Calculated properties

Compound & System & Theory & Remark & Result \\
\hline
Si on S's site in free-standing monolayer 1T-SnS2 & - & HSE06 & the same atoms are lower as another defect; such sites, shapes and spins missed their lab check & net spin magnetic moment (q = +2) 0.0 μ_B; d$_{NN}$(Si–S), q = +2 2.17 angstrom; Bader charge on Si (q = +2) 1.20 e; net spin magnetic moment (q = +1) 1 μ_B; d$_{NN}$(Si–S), q = +1 2.16 angstrom; Bader charge on Si (q = +1) 1.22 e \\
H_i in the interfacial region of SiO$_{2}$ on Si(111) & 2.0 Å inside a-SiO$_{2}$ from interface 2, coordinated by 1 O (q = +1) or 1 H (q = -1) & HSE06 & one site in one model; the defect moves or rebonds away from this site & total spin magnetic moment (q = -1) 0.00 μ_B; H–H bond length, the shortest bond of the H atom, in charge state -1 0.745 angstrom; atomic charge of H in the intrinsic atomic orbital basis, charge state -1 -0.02 e \\
V_Si near the interface of SiO$_{2}$ on the polar faces of 4H-SiC & C-coordinated site (CN = 4) in 4H-SiC, d = 1.3 Å from interface 2, (000$\bar{1}$) C face in contact with SiO$_{2}$ & HSE06 & one site in one model; the defect moves or rebonds away from this site & total spin magnetic moment (q = +1) 1 μ_B; smallest C-C interatomic distance across the vacant site (charge state +1) 1.55 angstrom; Hirshfeld spin moment of the C atom carrying the most spin, charge state +1 0.47 μ_B \\
an N vacancy near the interface of Si3N4 on Si(111) & 1.2 Å into the amorphous Si3N4 from interface 2, at a site bonded to 3 Si & HSE06 & one site in one model & total spin magnetic moment (q = -1) 0.00 μ_B; smallest Si-Si interatomic distance across the vacant site (charge state -1) 2.71 angstrom \\
N_O with added H near the a-HfO$_{2}$/a-In$_{3}$GaZn$_{2}$O$_{8}$ interface & within non-crystalline In$_{3}$GaZn$_{2}$O$_{8}$, 6.4 Å from interface no. 1 & HSE06 & one site in one model & total spin magnetic moment (q = +2) 0.00 μ_B \\
complex of Re_Mo and a nearby H adatom in unsupported monolayer 2H-MoS$_{2}$ & - & HSE06 & such sites, shapes and spins missed their lab check & net spin magnetic moment (q = +2) 0.0 μ_B; d$_{NN}$(Re–S), q = +2 2.34 angstrom; Bader charge on Re (q = +2) 1.02 e; d$_{NN}$(H–S), q = +2 1.35 angstrom; vertical height of H above the outermost atomic layer of the monolayer, charge state +2 1.24 angstrom; Bader charge on H (q = +2) 0.13 e \\
an O vacancy with 2 N in place of 2 O beside it near the interface of amorphous Al2O3 on amorphous In3GaZn2O8 & 0.4 Å into the amorphous In3GaZn2O8 from interface 1 & HSE06 & one site in one model & total spin magnetic moment (q = +1) 1 μ_B; Hirshfeld spin moment of the N atom carrying the most spin, charge state +1 0.80 μ_B \\
Zn-on-Hf substitutional defect near the amorphous HfO$_{2}$/amorphous InGaZn$_{4}$O$_{7}$ heterointerface & within a-HfO$_{2}$, 1.0 Å beyond interface 1, first shell of 5 O & HSE06 & one site in one model & total spin magnetic moment (q = -1) 1 μ_B; d(Zn–O), shortest bond of the Zn atom, q = -1 1.934 angstrom; atomic charge of Zn in the intrinsic atomic orbital basis, charge state -1 1.50 e; Hirshfeld spin moment of the O atom carrying the most spin, charge state -1 0.50 μ_B \\